Computed values

We ran PET-MAD-S 1.6 (machine-learned potential) on Ni3CoGe2Si2 (#6) (biaxially strained by +4.5% in the (001) plane) and found that its total energy per atom referenced to zero strain is 32.67 meV per atom and its avg. in-plane stress (+ = tension) is 8.519 GPa.
When GaScBa2O4F2 (#139) (biaxially strained by -0.5% in the (110) plane) is calculated with LDA, the total energy per atom referenced to zero strain is 0.627 meV per atom and the avg. in-plane stress (+ = tension) is -1.307 GPa.